Simulation summary

* a-GeSe2, one Ne atom, at one cell's bottleneck, in a ring of 10 Ge and 10 Se atoms, centred 2.5 Å from the nearest atom of the undisturbed glass, closest contact Ne to Se 2.78 Å: PBE0-D3(BJ) on r²SCAN+rVV10 geometries (remark: not checked against measurements; a learned potential made the glass) activation energy of permeability (peak of the lowest-barrier path across the glass, gas-phase reference) 0.27 eV, migration energy E_m (deepest site to the peak of the lowest-barrier path across the glass) 0.34 eV
* a-HfAl2O5, one Ar atom, at one cell's bottleneck, in a ring of 4 Al, 1 Hf and 5 O atoms, centred 1.89 Å from the nearest atom of the undisturbed glass, closest contact Ar to Al 2.35 Å: rev-vdW-DF2 on r²SCAN+rVV10 geometries (remark: not checked against measurements; a learned potential made the glass; bonds of the glass change; one of the path's saddles is unconfirmed, so the barrier may be too low) activation energy of permeability (peak of the lowest-barrier path across the glass, gas-phase reference) 4.95 eV, migration energy E_m (deepest site to the peak of the lowest-barrier path across the glass) 3.71 eV